With DFT-r2SCAN, we obtain for an O vacancy with added H near the interface of amorphous Hf0.5Zr0.5O2 on amorphous SiO2 (0.3 Å into the amorphous Hf0.5Zr0.5O2 from interface 1) (remark: one site in one model; a metastable level in HSE06; includes a wider rearrangement of the stack; its depth differs with its charge; the same calculation in HSE06 missed its lab check) a 0/-1 CTL referenced to the VBM of amorphous Hf₀.₅Zr₀.₅O₂ of 2.62 eV.